Ag$_4$KCs$_3$O$_4$ [Imm2] | AM05 (remark: doubtful: it includes the strain energy of another functional's geometry) | formation energy referenced to the I4/mmm phases of CsAgO and KAgO: 11.63 meV atom⁻¹
inverse spinel Ga$_2$MgO$_4$ [Imma], Zn on the Ga site (4-fold site), 1/16 substitution | r2SCAN+rVV10 | substitution energy: 3.49 eV
TiSnBa$_2$O$_6$ [Amm2], neutral O-site vacancy (next to 1 Sn and 1 Ti), 30-atom supercell, referenced to the pure elements | DFT (PBE) | E$_{form}$: 3.85 eV
Zn$_4$MgO$_5$ [Cm], N on the O site (site 1 of 5), 1/15 substitution | rSCAN | total magnetization of the cell: 1 μ_B | highest spin moment of any atom: 0.372 μ_B